Calculated properties

According to HSE06, strontium gadolinium gold selenide (SrGdAuSe3) [Cmcm] has a calculated energy gap of 1.96 eV.
According to HSE06, RbCaCdCl5 [C2/c] has a calculated energy gap of 5.53 eV.
According to r2SCAN, Y2Ni4RhGa3 intermetallic [P-4m2] has a calculated energy gap of 0.00 eV.
At the r2SCAN+rVV10 level, MgPuCl6 [C2/m] shows a calculated energy gap of 1.05 eV.
At the HSE06 level, Hg3TeO6 [Ia-3] shows a calculated energy gap of 2.56 eV.
According to HSE06, Cs2Sr2(CO3)3 [I213] has a calculated energy gap of 6.49 eV.
According to HSE06, NbHTeS [R3m] has a calculated energy gap of 1.64 eV.
At the HSE06 level, Pb2BiSbO8 [Cmmm] shows a calculated energy gap of 0.94 eV.
At the HSE06 level, manganese tungsten selenide (Mn2WSe4) [P1] shows a calculated energy gap of 0.12 eV.
At the HSE06 level, K3LaP2O8 [P2_1/m] shows a calculated energy gap of 6.83 eV.
According to HSE06, PbAc2S4 [I-42d] has a calculated energy gap of 2.94 eV.
According to HSE06, Sc2CO [Pmmn] has a calculated energy gap of 0.30 eV.